compound	symmetry	system	theory	remark	result
NbNi2	-	(001) thin film, slab thickness of about 11 Å, indexed in the ordered cell, Nb atoms nearest the surface replaced with W	r2SCAN	-	work function φ 5.0 eV
orthorhombic MnIrCoSi	Imm2, #44	-	r2SCAN	-	B_0 240 GPa
durangite (NaAlAsO4F)	-	(010) surface, d_slab = 8.5 Å	PBEsol	-	γ_surf 2.3 J m-2
tetragonal NbMo4	I4/m, #87	-	r²SCAN+rVV10	-	N(E) within ~0.4 eV of E_F 0.505 states/eV per atom
tetragonal La2Ir4ZnGe3	P-4m2, #115	neutral V_La, 30-atom cell, chemical potentials of the pure elements	HSE06	doubtful: it includes the strain energy of another functional's geometry	defect formation energy 4.8 eV
LaRu2GeP	I4mm	neutral Ge-on-Ru antisite, 25-atom cell, from the pure elements	PET-OMat-S (machine-learned potential)	-	defect formation energy 2.3 eV
Al2BAs3	Imm2	(100) surface, 11.2 Å film	PET-OMAD-S (machine-learned potential)	-	γ_surf 0.7 J m-2
rhombohedral CsLaSTe	R3m, #160	Lu_La, 1 out of 13	LDA	-	theoretical width of the largest electronic gap close to E_F 1.484 eV; theoretical energy separation between the highest filled and lowest empty states 1.484 eV
monoclinic In10N2As5PSb2	Pm, #6	-	HSE06	doubtful: it includes the strain energy of another functional's geometry	ΔH_mix relative to In5NAs3Sb (R3m) and In5NP3Sb (R3m) 1.579 meV/atom
monoclinic Ti4RuNi3Si4	Pm, #6	Sb_Si (site 4 of 4), 1 out of 8	PBEsol	-	substitution energy 1.2 eV
monoclinic AsOF	P21, #4	Se_O, 8.33% Se doping	DD-RSH-CAM+SOC	-	theoretical width of the largest electronic gap close to E_F 5.893 eV; theoretical energy separation between the highest filled and lowest empty states 5.893 eV
tetragonal Ni7Al	I4/mmm, #139	(100) surface, d_slab = 7.0 Å	HSE06	doubtful: the cells may be in different spin or electronic states, so their differences needn't come from the stated change	net magnetic moment μ 0.6 Bohr magnetons per atom
trigonal ordered AlP0.75As0.25	P3m1, #156	(11-20) surface, d_slab = 9.7 Å	HSE06	-	average nearest-neighbor distance 2.346 Å; height difference between the highest and lowest nuclei in the film 8.428 Å; minimum nearest-neighbour distance 2.290 Å
tetragonal CoAlGe	P4/nmm, #129	-	PBEsol	-	net magnetic moment μ 0.1 Bohr magnetons per atom
orthorhombic ordered Ta1.5Nb1.5W2Mo2	Cmmm, #65	-	HSE06	-	volume per atom 16 Å³/atom
rhombohedral ordered Ba0.5Ca0.5F	R-3m, #166	(10-10) surface, d_slab = 11.3 Å	PBEsol	-	theoretical bandgap 0.0 eV